BEEF-vdW run on Sr2PtSn6 (P-3m1), (0001) surface, 18.0 Å film (remark: doubtful: it includes the strain energy of another functional's geometry) finished: surface energy γ = 0.58 J m⁻²
PET-OMat-S (machine-learned potential) run on ReTl₂Cl₂Br₄ (C2/m, No. 12), (001) surface, film 11.8 angstroms in thickness (remark: not the ground state) finished: surface energy γ = 0.03 J m⁻²
MACE-MPA-0+D3(BJ) (machine-learned potential) run on In2PAs (Pmc21), (010) surface, 7.3 Å film finished: surface energy γ = 0.62 J m⁻²
MACE-MPA-0 (machine-learned potential) run on PdMoHf₄ (P4/mmm, No. 123), (101) surface, film 9.4 angstroms in thickness finished: surface energy γ = 2.02 J m⁻²
LDA run on Al₂GaP₂Sb (I4̄m2, No. 119), (100) surface, film 10.0 angstroms in thickness (remark: doubtful: it includes the strain energy of another functional's geometry) finished: surface energy γ = 0.84 J m⁻²
HSE06 run on AlGa₂Rh₄Y (R3̄m, No. 166), (101̄0) surface, film 3.7 angstroms in thickness (remark: doubtful: it includes the strain energy of another functional's geometry) finished: surface energy γ = 1.85 J m⁻²
HSEsol run on InRuLa₃ (P6₃/mmc, No. 194), (101̄0) surface, film 6.5 angstroms in thickness (remark: doubtful: it includes the strain energy of another functional's geometry) finished: surface energy γ = 0.70 J m⁻²
LDA run on NiRh₃ (Pmmm, No. 47), (110) surface, film 8.6 angstroms in thickness (remark: doubtful: it includes the strain energy of another functional's geometry) finished: surface energy γ = 2.71 J m⁻²
r2SCAN+SOC run on Zr₂ScP (Cmcm, No. 63), (001) surface, film 12.5 angstroms in thickness finished: surface energy γ = 2.12 J m⁻²
r2SCAN-L run on VAu3 (P4/nmm), (101) surface, 9.1 Å film (remark: doubtful: it includes the strain energy of another functional's geometry) finished: surface energy γ = 1.05 J m⁻²
PET-OMAD-S (machine-learned potential) run on Ti2Nb2In (C2/m), (110) surface, 12.7 Å film finished: surface energy γ = 1.86 J m⁻²
PBEsol run on Co₆TaSi₆ (P6/mmm, No. 191), (101̄1) surface, film 10.9 angstroms in thickness finished: surface energy γ = 2.42 J m⁻²
LDA run on Li₅NBr₂ (Immm, No. 71), (010) surface, film 14.9 angstroms in thickness (remark: doubtful: it includes the strain energy of another functional's geometry) finished: surface energy γ = 0.45 J m⁻²
HSE06 run on anatase titania, (101) surface, film 7.0 angstroms in thickness finished: surface energy γ = 0.51 J m⁻² [experiment: TiO2 (anatase, I41/amd): mean surface energy 0.74 J/m² (anhydrous surface)]
PET-OMAD-S (machine-learned potential) run on RuSrSi₃ (I4mm, No. 107), (100) surface, film 6.3 angstroms in thickness finished: surface energy γ = 1.04 J m⁻²
PET-OMat-S (machine-learned potential) run on tantalum mononitride (P6̄2m, No. 189), (101̄0) surface, film 7.5 angstroms in thickness finished: surface energy γ = 2.13 J m⁻²